At the mBEEF level, Sc2Co2RhSn2 [Cm] shows a density of states within about 0.4 eV of the Fermi level of 0.581 states/eV per atom. According to hybrid DFT (HSE06), a neutral Hf-on-Ir antisite (12-fold site) in HfIr6Si4 [P-6m2] (33-atom cell) has a density of states within about 0.4 eV of the Fermi level of 0.306 states/eV per atom. At the hybrid DFT (HSE06) level, Ir_{Si} in Hf3Si2 [P4/mbm] (1 out of 12) shows a density of states within about 0.4 eV of the Fermi level of 0.515 states/eV per atom. At the hybrid DFT (HSE06) level, neutral V_{O} (site 3 of 3) in NaSrTa2O6 [Cmmm] (supercell size: 30 atoms) (remark: doubtful: a label or description may not fit the structure that was computed) shows a density of states within about 0.4 eV of the Fermi level of 0.186 states/eV per atom. At the rev-vdW-DF2 level, Si_{C} in NbCrGaC [P63mc] (1 out of 8) shows a density of states within about 0.4 eV of the Fermi level of 0.660 states/eV per atom. At the DFT (PBEsol) level, Ni_{Pt} (site 2 of 4) in Zr2Pt9Sn [P4/mmm] (1 out of 18) shows a density of states within about 0.4 eV of the Fermi level of 0.251 states/eV per atom. According to DFT (PBEsol), Ru5Co3 [P3m1] has a density of states within about 0.4 eV of the Fermi level of 1.062 states/eV per atom, a spin polarisation near the Fermi level of -4.52 % and a largest spin moment on one atom of 1.405 μB. According to DFT (r2SCAN), Nb substituting for V in VPd3 [Pm-3m] (1 in 8) has a density of states within about 0.4 eV of the Fermi level of 0.779 states/eV per atom, a spin polarisation near the Fermi level of 55.26 %, a net spin moment of the cell of 10.59 μB and a largest spin moment on one atom of 1.867 μB. At the DFT (r2SCAN) level, LaCo3Ga2 [P6/mmm] shows a density of states within about 0.4 eV of the Fermi level of 0.702 states/eV per atom, a spin polarisation near the Fermi level of -39.76 % and a largest spin moment on one atom of 1.725 μB. According to DFT (PBEsol), BaSrPdAl [R3m] has a density of states within about 0.4 eV of the Fermi level of 0.902 states/eV per atom. At the DFT (r2SCAN) level, neutral Zr_{Mg} in MgZr3N [Cmcm] (supercell size: 30 atoms) shows a density of states within about 0.4 eV of the Fermi level of 0.621 states/eV per atom. According to hybrid DFT (HSE06), Cu3Au-type PdCu3 has a density of states within about 0.4 eV of the Fermi level of 0.243 states/eV per atom. At the BEEF-vdW level, Sr3HfAl2O9 [P-3m1] shows a density of states within about 0.4 eV of the Fermi level of 0.573 states/eV per atom. According to DFT (PBEsol), φ-AgIn2 [I4/mcm] has a density of states within about 0.4 eV of the Fermi level of 0.390 states/eV per atom. According to GAM, Re_{Mn} (next to 2 Co, 4 Fe and 6 Mn) in Mn2FeCo [Pmm2] (1 out of 16) has a density of states within about 0.4 eV of the Fermi level of 1.310 states/eV per atom. According to DFT (PBEsol), Y5Ge3 [P63/mcm] has a density of states within about 0.4 eV of the Fermi level of 0.638 states/eV per atom.